First-principles data

We ran r²SCAN on V(O)-Lu(Hf) in m-HfO2 (charge state -1, at the O site coordinated by 4 Hf at 2.14–2.25 Å) (remark: the vacancy's electrons may be shared out unevenly) and found that its q_Bader(O) for one atom 3.6 Å from the defect center is -1.37 e.

When an O atom (in a molecule with no bond to the surface; bonded to C and Pd; one of 4 alike) of intact adsorbed Pd(acac)2 on (101) surface of α-cristobalite SiO2 with a single-silanol density of 4.9 nm⁻² (0.61 nm⁻² coverage) is calculated with r²SCAN on r²SCAN+rVV10 geometries, the ground-state QTAIM charge of O is -1.10 e, the O Bader charge (core-hole state, incl. hole charge) is -0.69 e, the Bader electron gain ΔN of the adsorbate in response to core ionization (overestimates the transferred charge) is 0.07 and the spread of initial-state O 1s binding-energy shifts over like sites (maximum minus minimum) is 0.13 eV.